Q: What does r²SCAN+rVV10 give for a top Sn atom (originally bonded to 6 F) carrying 1 acnac (the surface has 1 F fewer; acnac = 4-iminopent-2-en-2-olate) on SnF4(001) (1.65 nm² cell)?
A: The Bader charge q of the tin atom is 2.73 e, the sum of the Bader charges of the ligands is -0.37 e, the outward displacement Δz of the tin atom is 0.38 angstrom, the shortest bond distance from the Sn atom to the surface is 2.12 angstrom and the number of remaining Sn–surface bonds is 4.